[r2SCAN] Sn₄Ni₁₅Zr (P4/mmm): density = 9.54 g/cc, formation energy ΔE_cp relative to the most competing phases = 12 meV atom⁻¹, E_coh = 4.58 eV/atom, density of states at the Fermi level = 0.43 per eV per atom
[r2SCAN] SnBi₂Se₄ (0001) surface (R-3m): surface energy per unit area = 0.04 J/m²
[r²SCAN+rVV10] ordered AgGaTe₀.₅S₁.₅ (C2): B_0 = 60 GPa
[PBEsol+DMFT at 600 K with a fixed double counting, paramagnetic] Ni₄MgAs₂ (P4₂/mnm): charge gap of the paramagnetic DMFT solution = 0.0 eV, DMFT mass enhancement = 1.38, DMFT Sommerfeld coefficient per mole of formula units = 12.9 mJ/(mol K²), largest single-axis instantaneous local moment from dynamical mean-field theory = 0.99 μ_B, max. long-lived local moment m_z (DMFT, PM phase) = 0.07 μ_B
[r2SCAN] Sc₂Sb (P4/nmm): B_0 = 77 GPa
[GW (G₀W₀@r²SCAN)] LiSi₂P₃ (Cc), start: r²SCAN: theoretical bandgap = 1.67 eV
[r²SCAN+rVV10] antifluorite Na2S (Fm-3m), (331) surface: surface energy per unit area = 0.47 J/m²
[r2SCAN] GaAuEu (Pnma): shear elastic modulus = 26.2 GPa, tensile modulus = 69 GPa